| formula | symmetry | method | result |
|---|---|---|---|
| Tl₂AgF₇ | Cmmm | r²SCAN + SOC | SOC-induced valence-band spin splitting 0.00 meV; α (VB spin splitting) 0.00 eV Å; spin splitting Δ_CB 0.00 meV; linear spin-splitting coefficient of the conduction band 0.00 eV Å |
| Ta₂Nb₅Al | I4/mmm | r2SCAN | density of states at the Fermi level 1.18 per eV per atom |
| C₇H₅ClN₂O₂ | P1̄ | r²SCAN+rVV10 | band gap pressure coefficient -53.9 meV/GPa; theoretical bandgap volume deformation potential α_V 0.55 eV; theoretical change in the smallest direct energy gap per unit volumetric strain 0.52 eV; incompressibility K 10.2 GPa |
| Rb₂PaCl₆ | P3̄m1 | r²SCAN+rVV10 shifted to the HSE06 gap | n_∞ 1.68; ε_inf 2.82; 589 nm refractive index 1.70; Δn (long-wavelength limit) 0.020; birefringence Δn at 589 nm 0.022; Abbe value 48 |